Computed values

We ran PBE on Co3GePtSi3 in R3, rhombohedral (+0.75% biaxial strain in the (11-20) plane) and found that its theoretical E_gap is 0.00 eV.
We ran PBE on Ge2N4SbTl in I-4, tetragonal and found that its theoretical E_gap is 0.00 eV.
We ran PBE on In2GaAl2P5 in R3m (-1% biaxial strain in the (10-10) plane) and found that its theoretical E_gap is 1.18 eV.
When C6Si5Sn in P3m1, trigonal is calculated with r2SCAN, the theoretical E_gap is 1.07 eV.
When GeSi5 in P2/m, monoclinic (at 1 GPa) is calculated with HSE06@PBE, the theoretical E_gap is 1.08 eV.
When SnYZn in Imma, orthorhombic is calculated with PBEsol, the theoretical E_gap is 0.00 eV.
We ran r2SCAN on LaPd2 in P6/mmm, hexagonal (+2% biaxial strain in the (0001) plane, other dimensions held) and found that its theoretical E_gap is 0.00 eV.
We ran GLLB-SC on an isolated sheet of BiSbSe4Sn and found that its theoretical E_gap is 1.05 eV.